Computed values

substitutional Al_Si in an a-HfO2/a-SiO2 stack between TiN(001) electrodes with an O excess of 1.7 nm⁻² (9.9 Å from the electrode's outer plane at interface 2 (with the amorphous SiO2) and 0.9 Å from the boundary between the oxides, in the amorphous SiO2, at a site bonded to 4 O, 8.6×10¹³ per cm²) was studied in r2SCAN (remark: one site in one model), where its defect charge state in electronic equilibrium with the electrode equals -1 e, its change in the electrode's Bader electron count caused by the defect equals -0.39, its QTAIM atomic charge of Al equals 2.59 e and its shortest bond length of the Al atom, to O equals 1.700 angstrom.

Within RPBE//rev-vdW-DF2, the reaction Ir(EtCp)(chd)* + H* → Ir(chd)* + EtCpH* on Ir(211) precovered with 5.5 H per nm² (1.82 nm² cell, EtCpH: 1-ethylcyclopentadiene, chd: 1,3-cyclohexadiene) (remark: the clean surface's cell may differ in width; the clean surface's value is doubtful) is found to have a transition-state energy relative to that on the clean surface, both referenced to the gas phase of 0.93 eV.

La on Zr's site next to a vacancy of O in monoclinic ZrO2 (P21/c) (charge -2, spin 1/2, on the O site with 3 Zr at a mean 2.09 Å, about C1 symmetry, nucleus: Zr with 6 O at 2.16 to 2.46 Å, with the most spin) was studied in DD-PBE0 on HSE06 geometries (remark: hardly checked against measurements for such a metal; much of the isotropic part may be the PAW potential's error; the isotropic part is numerically unsure by about 3 MHz; the orbital term is left out, and may be large; the isotropic part lacks core polarization), where its a_iso(⁹¹Zr) equals -24.6 MHz.

Zn on Ga's site in GaAl3P4 (P-43m) (an ordered alloy) was studied in r²SCAN with HSE06 band edges (remark: a further charge may be stable; this method missed its lab check), where its highest stable defect charge state equals 0.00 e and its minimum stable charge state equals -1 e.

Within r²SCAN ΔSCF on r²SCAN+rVV10 geometries, a surface Al atom (bonded to 3 N, and to Cl of the adsorbate; 0.1 Å above the adsorbate-free surface's top heavy atom) beside reacted Cl2 (split into Cl (on Al) and Cl (on N)) on bare AlN(10-10) (coverage 1.08 per nm²) (remark: its lab check passed, but had no case like this; its calibration, in a metal, may not carry over; other products may be lower) is found to have a BE(Al 2p3/2) relative to E_vac of the surface prior to adsorption (single-line experimental calibration) of 78.62 eV.

Within RPBE//rev-vdW-DF2, SiH4* + Br* → SiH3* + HBr* on Si-terminated NbSi2(10-12) with a Br precoverage of 6.5 per nm² (cell cross-section 1.53 nm^2) (remark: the barrier may be too high, as the path starts above the reactants' lowest state; the surface itself rearranges; the layer rearranges into a higher form than its reference, and a lower one may exist; it binds differently on the clean surface; the clean surface's value is doubtful) is found to have a transition-state energy relative to that on the clean surface, both referenced to the gas phase of 2.31 eV.

Ge on Si's site near the interface of HfO2/SiO2 on Si(001) (0.7 Å into the amorphous SiO2 from interface 2, the first interface of SiO2 with HfO2, at a site bonded to 4 O) was studied in r2SCAN (remark: one site in one model; a metastable level in HSE06; includes a wider rearrangement of the stack; not converged with the cell's size; the same calculation in HSE06 missed its lab check), where its 0/-1 CTL with respect to the VBM of Si equals 0.31 eV.

Within HSE06 + one-dimensional multiphonon theory, substitutional beryllium on the silicon site in zinc-blende carborundum (net spin moment: 1 μB for charge -1, 0 μB for charge -2) (remark: from an extrapolated curve; other routes probably dominate; near or past the s-wave limit, so it only shows fast capture; such values missed their lab check badly, and real capture can be far faster) is found to have a hole capture cross-section σ_p at 150 K via direct multiphonon emission, defect charge q = -2 before capture of 1.3e-14 cm².